Computed values

Task: estimate the HSE06 on a learned potential's paths result for F vacancy hopping in triclinic MgSb2F12 (P-1) (ion charge: -1, path: the easiest).
Answer: migration barrier 0.56 eV

Q: What does CCSD(T) embedded in RPA+ give for Hf migration by the interstitial mechanism in SiC (4H, charge 0) (remark: The lowest form's or the saddle's largest moves, in the smaller cell and then in HSE06, add up to over 0.8 Å, so HSE06's value is less sure; this method missed its lab check)?
A: The migration barrier in the (0 0 1) plane is 1.78 eV.

Q: What does DFT-HSE06 give for Ag migration by the interstitial mechanism in GaP (F-43m) (zinc-blende, charge +1)?
A: The E_m (3D) is 0.40 eV.

Q: What does RPA+ on r2SCAN's orbitals give for Zn diffusing interstitially in monoclinic ZrO2 (charge state +2) (remark: this method missed its lab check)?
A: The migration barrier in the (1 0 0) plane is 2.30 eV.

Q: What does RPA+ on r2SCAN's orbitals give for Ar diffusing interstitially in monoclinic HfO2 (charge state 0) (remark: this method missed its lab check)?
A: The migration barrier in the (1 0 0) plane is 2.69 eV.

Task: estimate the DFT-HSE06 result for N diffusing interstitially in wurtzite BeO (charge state -3).
Answer: E_m (3D) 2.91 eV

Q: What does DFT-r2SCAN give for migration of the W_Ag–Vac_Ag pair in Ag (remark: The lowest form has the vacancy as far from the guest as the definition allows, so they may repel, and be kept together only by the definition)?
A: The E_m (3D) is 1.07 eV, the maximum E_saddle among steps that move the dopant is 1.07 eV, the activation energy for diffusion (E_a) is 1.89 eV, the single-vacancy formation energy is 0.86 eV and the solute–vacancy pair binding energy (negative = repulsive) is 0.04 eV.

Task: estimate the r2SCAN+rVV10 on a learned potential's paths result for S migration by the interstitial mechanism in ottemannite Sn2S3 (Pnma) (path: the easiest).
Answer: migration barrier 0.49 eV

Task: estimate the DFT-r2SCAN result for Au diffusing interstitially in gallium antimonide (GaSb) (charge state +1).
Answer: E_m (3D) 0.39 eV

Q: What does DFT-r2SCAN give for migration of the Ge_B–Vac_B pair in zincblende BAs (charge state -2) (remark: this method missed its lab check)?
A: The E_m (3D) is 3.82 eV.

Task: estimate the DFT-r2SCAN result for Ti migration by the interstitial mechanism in Y2O3 (bixbyite, charge +2, unpaired electrons: 2) (remark: this method missed its lab check).
Answer: E_m (3D) 2.01 eV

Task: estimate the DFT-r2SCAN result for migration of the La_Al–Vac_Al pair in aluminum nitride (AlN) (charge state -3) (remark: this method missed its lab check).
Answer: migration barrier in the (0 0 1) plane 3.27 eV

Task: estimate the DFT-r2SCAN result for migration of the Ca_Mg–Vac_Mg pair in magnesium oxide (MgO) (charge state -2).
Answer: E_m (3D) 2.31 eV and maximum E_saddle among steps that move the dopant 2.31 eV

Task: estimate the DFT-r2SCAN result for Cu migration by the vacancy mechanism in TiN (Fm-3m) (rock-salt, on Ti's site, paired with a vacancy of Ti).
Answer: E_m (3D) 2.92 eV and maximum E_saddle among steps that move the dopant 0.27 eV

Task: estimate the r2SCAN on a learned potential's paths result for O vacancy hopping in calcium oxide (CaO) (ion charge: -2, path: the easiest).
Answer: migration barrier 1.95 eV

Q: What does RPA+ on HSE06's orbitals give for Li diffusing interstitially in diamond-cubic C (charge state +1)?
A: The E_m (3D) is 1.92 eV.

Q: What does r2SCAN on a learned potential's paths give for O vacancy hopping in rhombohedral BaTiO3 (R3m) (ion charge: -2, path: the easiest)?
A: The migration barrier is 0.60 eV.

Task: estimate the DFT-HSE06 result for Na diffusing interstitially in rutile SnO2 (charge state +1).
Answer: migration energy barrier along the [0 0 1] direction 0.24 eV

Q: What does DFT-r2SCAN give for Ti migration by the interstitial mechanism in La2O3 (P-3m1) (hexagonal, charge +4) (remark: The lowest form's or the saddle's largest moves, in the smaller cell and then in HSE06, add up to over 0.8 Å, so HSE06's value is less sure)?
A: The migration barrier in the (0 0 1) plane is 1.02 eV and the upper bound to the energy barrier for migration in three dimensions is 2.41 eV.

Task: estimate the DFT-HSE06 result for Al migration by the interstitial mechanism in ZnTe (zinc-blende, charge +1) (remark: this method missed its lab check).
Answer: E_m (3D) 1.02 eV

Q: What does RPA+ on r2SCAN's orbitals give for Mn migration by the interstitial mechanism in SiGe (ordered zinc-blende, charge 0, unpaired electrons: 3)?
A: The E_m (3D) is 0.58 eV.

Q: What does RPA+ on HSE06's orbitals give for F migration by the interstitial mechanism in AlAs (zinc-blende, charge -1) (remark: not checked against measurements)?
A: The E_m (3D) is 1.40 eV.

Task: estimate the DFT-r2SCAN result for migration of the Nb_Ta–Vac_Ta pair in bcc Ta.
Answer: E_m (3D) 0.80 eV, maximum E_saddle among steps that move the dopant 0.63 eV, activation energy for diffusion (E_a) 3.86 eV, single-vacancy formation energy 3.05 eV and solute–vacancy pair binding energy (negative = repulsive) -0.01 eV
Measurements on Ta (phase not stated) find an activation energy of diffusion of 4.28 eV (for Nb, 1194 to 2757 K, tracer).

Q: What does RPA+ on HSE06's orbitals give for Ta migration by the interstitial mechanism in Si (diamond-cubic, charge +1, unpaired electrons: 2)?
A: The E_m (3D) is 2.40 eV.